Computed values

According to r²SCAN, the B_Si-Hf_Si associate in beta-trisilicon tetranitride (energetically preferred configuration in each charge state) (remark: not checked against measurements) has a relaxation volume in charge state 0 of 4.4 Å3.
At the optB88-vdW//rev-vdW-DF2 level, the reaction of surface-bound Si2H6 with one iodine adatom to yield SiH3SiH2 and HI, both adsorbed, on the Si-terminated (210) face of HfSi (b axis shortest, a axis longest) (remark: not checked against measurements; an adsorbate has partly split) shows a ΔE of reaction with adsorbates at infinite separation of 1.19 eV.
According to rev-vdW-DF2 with spin-orbit coupling, monolayer H-MoTe2 on a polar α-In2Se3-type Ga2Te3 monolayer (2×2 on √3×√3 cells, rotated by 30°, the polar layer strained to fit, the polar layer's dipole towards H-MoTe2, which lies on its fourfold side) (remark: not checked against measurements; rough, as the gap is nearly or fully closed) has a valence band maximum relative to the vacuum above, at Γ in the supercell's folded zone of -4.361 eV, a wavefunction weight on layer 1 from the bottom at the valence band edge Ev of 100 %, a wavefunction weight on layer 2 from the bottom at the valence band edge Ev of 0.00 %, a conduction band minimum relative to the vacuum above (at 0.13 of the way from M to K in the supercell's folded zone) of -4.387 eV, a layer-projected weight of the conduction band minimum (CBM) on layer 1 from the bottom of 97 % and a layer-projected weight of the conduction band minimum (CBM) on layer 2 from the bottom of 3 %.
At the BEEF-vdW on rescaled rev-vdW-DF2 geometries level, Sc substituting for one Si atom in the outermost layer of the Si/Ti-terminated C54-TiSi2(131) surface (a < b < c setting) (remark: the same calculation in rev-vdW-DF2 missed its lab check on pure metals) shows an energy to replace one silicon atom with scandium using the elemental solids as reservoirs of 0.61 eV and a segregation energy relative to the equivalent site 4.6 Å below the surface (negative if this site is favored) of -0.45 eV.